Calculated properties

DFT (PBEsol) gives hexagonal SeZn ((0001)-plane biaxial strain: -1%) a strain normal to the (0001) plane of 0.622 %. DFT (PBEsol) gives C2NbSc in R-3m ((0001)-plane biaxial strain: -0.5%) a strain normal to the (0001) plane of 0.311 %. DFT (PBEsol) predicts that GeMgN2 in P3m1 ((0001)-plane biaxial strain: +1.6%) has a strain normal to the (0001) plane of -0.785 %. rev-vdW-DF2 gives MoSeTe in P-6m2 ((0001)-plane biaxial strain: +1.5%) a strain normal to the (0001) plane of -0.706 %. DFT (PBE) gives AlGa2InO6 in R3 ((0001)-plane biaxial strain: -0.5%) a strain normal to the (0001) plane of 0.359 %. rev-vdW-DF2 gives 2H-CrSe2 ((0001)-plane biaxial strain: -1%) a strain normal to the (0001) plane of 0.550 %. PBE+D3(BJ) predicts that SSeV in P3m1 ((0001)-plane biaxial strain: +1%) has a strain normal to the (0001) plane of -0.703 %. r2SCAN meta-GGA predicts that Cd2SSe in P-6m2 (-1.2% biaxial strain in the (0001) plane) has a strain normal to the (0001) plane of 0.937 %. DFT (PBE) predicts that C4Si2Ta3Ti3 in P3m1 ((0001)-plane biaxial strain: +1.6%) has a strain normal to the (0001) plane of -1.364 %. DFT (PBE) predicts that SZn in P3m1 ((0001)-plane biaxial strain: +2.4%) has a strain normal to the (0001) plane of -1.390 %. DFT (PBE) predicts that CSSc2 in P3m1 ((0001)-plane biaxial strain: -1.5%) has a strain normal to the (0001) plane of 1.541 %. DFT (PBEsol) gives BaO6SrTi2 in R3m ((0001)-plane biaxial strain: +2%) a strain normal to the (0001) plane of -0.790 %. DFT (PBEsol) gives Al2Ge2Ni7 in P-6m2 ((0001)-plane biaxial strain: -1.5%) a strain normal to the (0001) plane of 0.768 %. PBE+D3(BJ) gives HfS4V in P-3m1 ((0001)-plane biaxial strain: +1%) a strain normal to the (0001) plane of -0.506 %. PBE+D3(BJ) gives SSe7W4 in P3m1 ((0001)-plane biaxial strain: -1.2%) a strain normal to the (0001) plane of 0.466 %. DFT (PBE) predicts that H3O9P3Sc2 in P63/m ((0001)-plane biaxial strain: +1.2%) has a strain normal to the (0001) plane of -0.243 %.